r2SCAN+rVV10 run on Na2MgUTe4 (P2/m) finished: U local moment = 2.21 Bohr magnetons
r2SCAN run on V₂Ni₈Pt (C2/m) finished: V local moment = -0.15 Bohr magnetons, Pt local moment = 0.10 Bohr magnetons
r2SCAN+U run on RbCoRu₂O₈ (C2/m) finished: Co local moment = 2.51 Bohr magnetons, Ru local moment = -0.56 Bohr magnetons
r2SCAN run on RbTlAgF₆ (C2) finished: Ag local moment = 0.58 Bohr magnetons
r2SCAN+U run on Bi₂MnPd₃O₈ (P1̄) finished: Mn local moment = 3.16 Bohr magnetons
r2SCAN run on Co₂AlSi (Fm3̄m) finished: Co local moment = 0.74 Bohr magnetons, Al local moment = -0.03 Bohr magnetons
r2SCAN+rVV10 run on HgNpS₂ (P3̄m1) finished: Np local moment = 2.97 Bohr magnetons, S local moment = -0.10 Bohr magnetons
r2SCAN+U run on YAcPuO₆ (P3̄1c) finished: Pu local moment = 2.13 Bohr magnetons, O local moment = -0.08 Bohr magnetons
r2SCAN run on Fe₄PdPt (F4̄3m) finished: Fe local moment = 2.91 Bohr magnetons, Pd local moment = 0.33 Bohr magnetons, Pt local moment = 0.40 Bohr magnetons
r2SCAN run on Fe₅Al (C2/m) finished: Al local moment = -0.14 Bohr magnetons
r2SCAN+U run on Tl₂Cd₃PuF₁₂ (R3̄m) finished: Pu local moment = 3.50 Bohr magnetons
r2SCAN run on NiRh₄Cu (P4/mmm) finished: Ni local moment = 0.94 Bohr magnetons, Cu local moment = 0.06 Bohr magnetons
r2SCAN run on Ra2LaIrO6 (Fm-3m) finished: Ir local moment = 0.87 Bohr magnetons, O local moment = 0.12 Bohr magnetons
r2SCAN run on BaCu2GaSe4 (I-42m) finished: Cu local moment = 0.05 Bohr magnetons
r2SCAN run on CaAg₂GaF₈ (P2/m) finished: Ag local moment = 0.33 Bohr magnetons
r2SCAN run on ScTiFe₄ (F4̄3m) finished: Sc local moment = -0.58 Bohr magnetons, Ti local moment = -1.40 Bohr magnetons, Fe local moment = 2.55 Bohr magnetons